First-principles data

compound & system & method & remark & ⁶⁷Zn quadrupolar coupling constant C_Q [MHz] \\
\hline
a-InGaZnO4 (low density, 5.24 g/cc) & Zn atom (bonded to 4 O at 1.90 to 2.21 Å), quenched sample no. 1, free of defects & LAK on r2SCAN geometries & such values missed their lab check; a learned potential made the glass; the sign means little, as η is near 1 & 26.3 \\